Task: estimate the r2SCAN+rVV10 result for BaCaSn in Pnma.
Answer: D_calc 4.37 g/cm3, energy relative to competing phases -58 meV atom⁻¹ and E_coh 3.48 eV atom⁻¹

Task: estimate the r2SCAN+U+rVV10 result for CrAsO4 in P21/c.
Answer: D_calc 5.58 g/cm3 and energy relative to competing phases -71 meV atom⁻¹

Task: estimate the r2SCAN+U result for FeInF6 in Imma.
Answer: D_calc 3.05 g/cm3 and energy relative to competing phases 27 meV atom⁻¹

Task: estimate the r2SCAN+rVV10 result for O3-type NaCrS2 in R-3m.
Answer: D_calc 3.28 g/cm3 and E_coh 4.04 eV atom⁻¹
In experiments on it, the density is 3.3 g/cm³ (caswellsilverite, calculated from cell, X-ray).

Q: What does r2SCAN give for Li4MgF6 in C2?
A: The D_calc is 2.77 g/cm3, the energy relative to competing phases is 29 meV atom⁻¹ and the E_coh is 4.53 eV atom⁻¹.

Task: estimate the r2SCAN+U result for CoCrO4 in Cmcm.
Answer: D_calc 4.07 g/cm3 and energy relative to competing phases -36 meV atom⁻¹
Experiment gives CoCrO4 (phase not stated) a density of 4 g/cm³ (298 K).

Task: estimate the r2SCAN+U result for MnVF7 in C2/m.
Answer: D_calc 3.12 g/cm3 and energy relative to competing phases 19 meV atom⁻¹

Q: What does r2SCAN give for CsRbCr2Cl6 in P21?
A: The D_calc is 3.16 g/cm3, the energy relative to competing phases is 22 meV atom⁻¹ and the E_coh is 3.40 eV atom⁻¹.

Task: estimate the r2SCAN+rVV10 result for TlPrHgTe3 in P63mc.
Answer: D_calc 7.17 g/cm3 and energy relative to competing phases 29 meV atom⁻¹

Q: What does PBE give for CrHfTaO6 in P42nm?
A: The D_calc is 8.02 g/cm3, the energy relative to competing phases is 28 meV atom⁻¹ and the E_coh is 6.94 eV atom⁻¹.

Task: estimate the PBE result for EuGa2 in P6/mmm.
Answer: D_calc 6.73 g/cm3, energy relative to competing phases 23 meV atom⁻¹, E_coh 2.95 eV atom⁻¹ and total density of states (TDOS) at EF 1.14 per eV per atom

Task: estimate the r2SCAN result for RbCuF4 in P4/mmm.
Answer: D_calc 4.19 g/cm3, energy relative to competing phases -18 meV atom⁻¹ and E_coh 3.55 eV atom⁻¹

Q: What does r2SCAN give for K4CuO4 in P-421c?
A: The D_calc is 2.92 g/cm3, the energy relative to competing phases is 126 meV atom⁻¹ and the E_coh is 3.17 eV atom⁻¹.

Task: estimate the r2SCAN result for RbCu3V4O12 in Im-3.
Answer: D_calc 5.71 g/cm3, E_coh 5.20 eV atom⁻¹ and total density of states (TDOS) at EF 0.25 per eV per atom

Q: What does r2SCAN give for Mg3Hf2Ta2S8 in P1?
A: The D_calc is 6.64 g/cm3 and the E_coh is 5.30 eV atom⁻¹.

Q: What does r2SCAN+D4 give for (POCl3)(Cl2)2 in Cm?
A: The D_calc is 1.87 g/cm3 and the energy relative to competing phases is 26 meV atom⁻¹.